Computed values

| formula | space group | method | volume [A^3/atom] |
|---|---|---|---|
| ordered ZnS0.5Se0.5 | R3m | PET-OMat-S (machine-learned potential) | 22 |